Simulation summary

formula; symmetry; theory; r.m.s. amplitude of vibration of molybdenum parallel to the a axis at 298 K [Å]; root-mean-square displacement of molybdenum atoms along b at 298 K [Å]; square root of the c-axis mean-square displacement (MSD) of Mo at 298 K [Å]; r.m.s. amplitude of vibration of oxygen parallel to the a axis at 298 K [Å]; root-mean-square displacement of oxygen atoms along b at 298 K [Å]; square root of the c-axis mean-square displacement (MSD) of O at 298 K [Å]
ZnInMoO4; Imma; r2SCAN+U; 0.061; 0.066; 0.058; 0.075; 0.075; 0.072